formula & space group & case & method & remark & result & expt. \\
\hline
K3OBr & Pm-3m & - & r2SCAN & - & E_f -1.50 eV/atom & - \\
Ruddlesden–Popper Zr₂Ba₃O₇ & - & - & HSE06 & - & magnetic moment per atom 0.00 μ_B/atom & - \\
ordered Sr₀.₅Ca₀.₅P & P-62m & - & r2SCAN & - & magnetic moment per atom 0.00 μ_B/atom & - \\
Zr₃Y₄O₁₂(20-1) surface & P-1 & - & r2SCAN & - & specific surface energy 1.19 J/m² & - \\
Al₂CaO₄ & P2₁/m & - & r2SCAN & - & theoretical density 3.48 g cm⁻³; energy above the convex hull of competing phases 13 meV per atom; cohesive energy 6.26 eV/atom & Al2CaO4 (P21/c): density 2.98 g/cm³ \\
ordered Cd₀.₂Zn₀.₈Se(101) surface & I-4m2 & - & r2SCAN+rVV10 & - & specific surface energy 0.61 J/m² & - \\
Ga₃Fe₇ & C2/m & - & r2SCAN & - & elastic shear modulus 50 GPa; E 135 GPa & - \\
Zn₇Mo & Fm-3m & - & the RPA on the bulk modulus (on r2SCAN's orbitals) & - & B_RPA 106 GPa & - \\
AgLiF₃(021) surface & Cmmm & - & r2SCAN & - & specific surface energy 0.36 J/m² & - \\
Co2P3O10 & P-1 & - & r2SCAN+U+rVV10 & not an altermagnet & current spin polarization along the optimal direction 0.00 %; maximal altermagnetic spin-splitting energy 0.00 eV; average altermagnetic spin splitting 0.000 eV & - \\
FeTaB₃(170) surface & Cmcm & - & r2SCAN & - & vacuum work function 4.56 eV & - \\
Li4SnSe4 & Pnma & (100) surface & r2SCAN+rVV10 & - & specific surface energy 0.36 J/m² & - \\